DFT results

A H_i^{×} center in Pt2Mo5Ti in P-4m2 (pure-element reservoirs, 32-atom supercell) was studied in MS1 (remark: doubtful: it includes the strain energy of another functional's geometry), where its energy of formation equals 0.10 eV.
A neutral Ba vacancy (8-fold site) in Ba2Ti2O5 in P4/mmm (36-atom cell, from the pure elements) was studied in HSE06 hybrid DFT (remark: doubtful: it includes the strain energy of another functional's geometry), where its energy of formation equals 3.28 eV.
A Co_Cu^{×} center in CuCoO3 in R-3 (pure-element reservoirs, 40-atom supercell) was studied in HSE06 hybrid DFT (remark: doubtful: it includes the strain energy of another functional's geometry), where its energy of formation equals -11.63 eV.
Within DFT (PBEsol), a Co_Ti^{×} center (site 2 of 2) in ordered TiIrCoGa0.5Al0.5 in P-4m2 (pure-element reservoirs, 32-atom supercell) is found to have an energy of formation of 2.23 eV.
Within WC, a neutral Ge-on-Sn antisite in SnGe3Te4 in R3m (32-atom cell, from the pure elements) (remark: doubtful: it includes the strain energy of another functional's geometry) is found to have an energy of formation of 0.32 eV.
Within HSE06 hybrid DFT, a V_Mo^{×} center in MoW2N3 in P1 (pure-element reservoirs, 36-atom supercell) (remark: doubtful: it includes the strain energy of another functional's geometry) is found to have an energy of formation of -2.49 eV.
An Al_i^{×} center in AlLa2Si in Amm2 (pure-element reservoirs, 48-atom supercell) was studied in DFT (PBEsol), where its energy of formation equals 1.58 eV.
Within DFT-LDA, a B_i^{×} center in ZnAu9Mg2 in P4/mmm (pure-element reservoirs, 24-atom supercell) (remark: doubtful: it includes the strain energy of another functional's geometry) is found to have an energy of formation of 1.47 eV.